crystal  space group  system  functional  remark  result
tetragonal RuFe₂Co  P4/mmm, #123  -  PBEsol  -  density of states within about 0.2 eV of the Fermi level 1.239 states/eV per atom; spin polarisation near the Fermi level -1.99 %; largest spin moment on one atom 2.782 μB
tetragonal DyNbS₄  I4̄m2, #119  at 3 GPa  PBEsol  doubtful  density of states within about 0.2 eV of the Fermi level 1.139 states/eV per atom
cubic MgRh  Pm3̄m, #221  same cell size and shape as MgAg  r²SCAN  doubtful  density of states within about 0.2 eV of the Fermi level 0.650 states/eV per atom
orthorhombic Co₃NiIn₂  Amm2, #38  -  PBEsol  -  density of states within about 0.2 eV of the Fermi level 1.351 states/eV per atom; spin polarisation near the Fermi level -66.24 %; largest spin moment on one atom 1.438 μB
tetragonal CuGaSe₂  I4₁/amd, #141  -  PBE  -  density of states within about 0.2 eV of the Fermi level 0.392 states/eV per atom
YCl  -  sheet, -1.2% biaxial strain in its plane  rSCAN  -  density of states within about 0.2 eV of the Fermi level 1.688 states/eV per atom; energy relative to the unstrained cell 2.165 meV/atom; mean in-plane stress, positive in tension -0.877 N/m
infinite-layer CaCuO₂  -  -  MS2  -  density of states within about 0.2 eV of the Fermi level 0.167 states/eV per atom; mean Fermi velocity 7.029 10⁵ m/s
rhombohedral WNbC  R3m, #160  -  PBEsol  -  density of states within about 0.2 eV of the Fermi level 0.590 states/eV per atom; mean Fermi velocity 5.058 10⁵ m/s; Drude plasma energy (mean over directions) 5.859 eV; Drude plasma energy (in the basal plane) 5.986 eV; Drude plasma energy (along c) 5.598 eV; resistivity times mean free path, ρλ (mean over directions) 8.078 10⁻¹⁶ Ω m²
Mo2Co  Fm-3m  at 8 GPa  r²SCAN  -  density of states within about 0.2 eV of the Fermi level 1.159 states/eV per atom
KHgCl3  Pm-3m  -  WC  doubtful  density of states within about 0.2 eV of the Fermi level 0.090 states/eV per atom
tetragonal CaCu₂PbSe₄  I4̄, #82  -  PBE+D3  doubtful  density of states within about 0.2 eV of the Fermi level 0.352 states/eV per atom
orthorhombic BiCrS₂Br₂  Pmm2, #25  +1.2% [010] uniaxial strain  rev-vdW-DF2  -  density of states within about 0.2 eV of the Fermi level 0.255 states/eV per atom; spin polarisation near the Fermi level 99.88 %; largest spin moment on one atom 2.993 μB; energy relative to the unstrained cell 0.584 meV/atom; uniaxial stress, positive in tension 0.736 GPa